First-principles data

amorphous SiO2 with 4.1 F per nm², etch step (*O)2SiF2 + CHF3(g) → (*O)SiF3 + *OCHF2 (CHF3 breaking the Si-O back bond), at the Si that starts bonded to F at 1.56, F at 1.58, O at 1.60 and O at 1.61 Å, whose 1.61 Å bond breaks, 1.45 nm² cell
functional: HSE06-D3(BJ)//r²SCAN+rVV10 with a ωB97M-V cluster correction
remark: r2SCAN+rVV10 missed its lab check on barriers; one patch of a glass that a learned potential made; one site of one small amorphous model; the surface is metastable, as it has a lower form
barrier height ΔE‡ above the adsorbed pre-reaction complex: 2.65 eV
barrier height relative to the separated reactants: 2.38 eV
back-reaction barrier: 2.49 eV
effective barrier (largest energy rise from an earlier to a later state along the pathway): 2.65 eV

otherwise H-covered Si(001) with a (2×1) reconstruction, reaction SiH2Cl* → SiH* + HCl(g) (elimination from an adsorbed fragment; the group's Cl leaves with one of its own H atoms) at the two atoms of one dimer (Si-SiH2Cl and Si-H), surface cell area 2.36 nm²
functional: ωB97M-V//r²SCAN+rVV10
remark: not checked against measurements
activation barrier from the start of the path: 3.16 eV
reverse activation energy from the adsorbed products: 0.46 eV

clean Si0.5Ge0.5(100)-p(2×2) with buckled dimers, reaction Si2H6 → SiH3* + SiH3*, 1.22 nm² surface unit cell
functional: HSE06-D3(BJ)//r²SCAN+rVV10
remark: r2SCAN+rVV10 missed its lab check on barriers; a lower path may exist; one random arrangement of the alloy
barrier height measured from the adsorbed state: 0.82 eV
TS energy relative to separated reactants: 0.00 eV

β-Si3N4(0001) with 6.0 OH and 6.0 NH per nm², etch step (*N)2(*NH)SiF + H2O(g) → (*N)(*NH)SiF(OH) + *NH (H2O breaking the Si-N back bond (to *N)), 1.50 nm² cell
functional: r²SCAN+rVV10
remark: this method missed its lab check on barriers; a higher saddle may lie on the way; the saddle covers only a later part of the step; the saddle may be that of another motion; the surface is metastable, as it has a lower form
barrier height ΔE‡ above the adsorbed pre-reaction complex: 1.78 eV
barrier height relative to the separated reactants: 1.20 eV